First-principles data

According to r2SCAN, the Al(Zn) defect in TaNi₆Zn (space group P-6m2) (1 in every 6 substituted) has a N(E) within ~0.4 eV of EF of 0.790 states/eV per atom.

According to r2SCAN, Hf₂Mo₃Ge₄ (space group P2₁/c) has a cell volume per atom of 16.4 Å^3/atom.

At the r2SCAN level, the (11-20) surface of SrCoGe2 (space group R-3m) (4.0 Å film) (remark: doubtful) shows a spin polarisation in the vicinity of the Fermi level of -2.58 %.

According to DSH, the Va(Au)× defect in Na₄AuCoO₅ (space group Cmcm) (calculated in a cell of 44 atoms) has a total spin moment per cell of 15 μB and a largest single-site spin moment (m_max) of 3.232 μB.

According to rVV10, an ultrathin sheet of Zr₂TiSe₆ (space group P-31m) (1L) has an energy of cleavage of 0.41 J m-2.

According to HSE06, YAlCO(11-20) surface (space group R-3m) (slab thickness = 3.4 Å) has a CBM depth below vacuum of 1.90 eV.

According to r²SCAN+rVV10+SOC, the Au(Hg) defect in mercury sulfide (space group P4₂/mnm) (1 in every 16 substituted) has a theoretical electronic gap between occupied and empty levels of 0.000 eV.

According to HSEsol+SOC, VNiGe(0 1 0) surface (space group P2₁/m) (slab thickness = 6.1 Å) has a N(E) within ~0.2 eV of EF of 0.479 states/eV per atom.

According to OFR2, HfRuPtSi₂ (space group I-4m2) (remark: doubtful: it includes the strain energy of another functional's geometry) has a heat of formation of -0.76 eV atom⁻¹.

According to PBEsol, LaIn₃Bi₂(0 0 1) surface (space group C2/c) (slab thickness = 18.4 Å) has a N(E) within ~0.2 eV of EF of 0.480 states/eV per atom.

At the MS-PBEl level, the Sc(Pt)× defect in CaScPt₂Ga₂ (space group P-3m1) (calculated in a cell of 36 atoms) shows a N(E) within ~0.4 eV of EF of 0.571 states/eV per atom.

According to HISS, the As(O) defect (6-fold site) in orthorhombic perovskite potassium niobate (1 in every 18 substituted) has a theoretical widest band gap in the vicinity of the Fermi level of 1.701 eV, a theoretical electronic gap between occupied and empty levels of 1.701 eV, a total spin moment per cell of 1 μB and a largest single-site spin moment (m_max) of 0.450 μB.

According to r²SCAN-L, the Zr(Cr) defect in L12-ordered CrPt₃ (1 in every 8 substituted) has a N(E) within ~0.4 eV of EF of 1.085 states/eV per atom, a spin polarisation in the vicinity of the Fermi level of 48.22 %, a total spin moment per cell of 20.35 μB and a largest single-site spin moment (m_max) of 3.069 μB.

According to MACE-MPA-0 (machine-learned potential), the Mg(Cu) defect in LiLa₂CuO₂S₂ (space group P-4m2) (1 in every 4 substituted) has a substitution energy of -0.92 eV.

According to PBEsol, TaMo₆ (space group I4/mmm) has a heat of formation of -0.08 eV atom⁻¹.

At the HSE06 level, the P(S) defect (next to 6 Mg) in MgPbSSe (space group P-6m2) (1 in every 8 substituted) (remark: doubtful: it includes the strain energy of another functional's geometry) shows a substitution energy of 2.75 eV.

According to PBEsol, LaNiO₆I(11-20) surface (space group P312) (slab thickness = 5.2 Å) has a largest single-site spin moment (m_max) of 0.954 μB.

At the HSE06 level, an ultrathin sheet of ordered WSe₀.₅Te₁.₅ (remark: doubtful) shows an E_vac − E_VBM of 5.27 eV.

At the PBEsol level, La₂NBi (space group P4/nmm) shows a cell volume per atom of 26.7 Å^3/atom.

At the PBEsol level, MgHg₂Zn₂Te₅(1 0 0) surface (space group I-4m2) (slab thickness = 4.5 Å) shows an E_vac − E_VBM of 5.12 eV.

At the MACE-MPA-0 (machine-learned potential) level, the Va(Pd)× defect (13-fold site) in Pd₂Sn (space group P-62m) (27-site supercell, μ_Sn at the Sn-rich limit) shows an energy of formation of 0.30 eV.

At the PBEsol level, the Ti(Zn)× defect in TiPd₃Zn₂ (space group P4/mmm) (24-atom supercell, referenced to the pure elements) shows an energy of formation of 0.08 eV.

At the r²SCAN+rVV10 level, HfMoZrSnSe8 (space group P-1) shows a cell volume per atom of 24.7 Å^3/atom.

According to MACE-MPA-0 (machine-learned potential), HfTaN (space group P4/nmm) has a softest optical mode frequency at q = 0 (negative if unstable) of 93.80 cm^-1.

At the AM05 level, the (11-20) surface of LaYAsSb (space group R3m) (4.3 Å film) (remark: doubtful: it includes the strain energy of another functional's geometry) shows a surface energy of 0.93 J m-2.

According to r²SCAN+rVV10, the Fe(Ag)× defect in FePd₉Ag₂ (space group P4/mmm) (24-atom supercell, referenced to the pure elements) (remark: doubtful: it includes the strain energy of another functional's geometry) has an energy of formation of -0.23 eV.

According to PET-OMat-S (machine-learned potential), VPt8 (space group I4/mmm) has a heat of formation of -0.28 eV atom⁻¹.

According to PBEsol, W₂Ir₉Pt (space group P4/mmm) has a N(E) within ~0.4 eV of EF of 0.664 states/eV per atom.

According to r²SCAN+rVV10, Li substituting for Si in Co2FeSi (space group Fm-3m) (1 in 8) has a substitution energy of 1.25 eV.

According to r²SCAN+D3(BJ), the P(Ga)× defect (site 2 of 2) in In₃Ga₃Al₂P₈ (space group P-4) (32-atom supercell, referenced to the pure elements) has an energy of formation of 2.95 eV.

According to MEAM (force field), Co₃Cu (space group R-3m) has a bulk modulus K of 194 GPa.

At the r2SCAN level, In₂SnO₅ (space group Cmcm) shows a CBM effective mass of 0.23 m_e.